First-principles data

PBE0-D3(BJ)/SMD//B3LYP-D4 with no outer waters run on formation of [Co(C2H3O2)(H2O)5]²⁺ from [Co(H2O)6]³⁺ and C2H3O2⁻ in aqueous solution with release of H2O, ligand, in any protonation state: acetate (remark: the same calculation in ωB97M-V/SMD missed its lab check; the method's mean absolute error on like measurements is 8.8 log units) finished: log K for binding at 25 °C = 18.5
LDA run on bilayer of WSSe (S-W-Se from the bottom) on MoSSe (Se-Mo-S from the bottom) sliding from AbA BaB to AbA CbC stacking, sites labeled bottom to top, uppercase for anions and lowercase for cations, strained to the same lattice parameter (remark: not checked against measurements; the LDA lacks long-range dispersion) finished: AbA BaB interlayer binding energy = 12.79 meV/Å²
transition-state theory on r²SCAN+rVV10 run on isolated Ag adatom on H-terminated Si(100)-(2×1) (one H per dimer atom) (remark: this method missed its lab check on barriers; it lies within the top layers, so is no ordinary adatom; only a scale, as the barrier is under 3 kT) finished: hopping rate per path in the easiest direction at 100 °C = 7.6e+10 s⁻¹, hopping rate per path in the easiest direction at 250 °C = 1.6e+11 s⁻¹, hopping rate per path in the easiest direction at 400 °C = 2.3e+11 s⁻¹
r²SCAN run on amorphous In-Ga-Zn oxide (In:Ga:Zn = 3:2:1), Ga atom (bonded to 5 O; 3.95 Å from the defect) at an O vacancy holding one H (charge -1; as H on metal; the missing O was bonded to 2 In and 1 Zn; nearest metals In at 2.0 Å, Zn at 2.3 Å, In at 2.5 Å, Ga at 2.8 Å and Ga at 3.4 Å) (remark: such values missed their lab check; a learned potential made the glass; it may ionize in a larger cell; metals trap two of the electrons, and in HSE06 such forms are almost never as stable as charge +1) finished: ⁷¹Ga quadrupole coupling constant (C_Q) = 14.5 MHz, asymmetry η_Q of the quadrupole coupling tensor = 0.61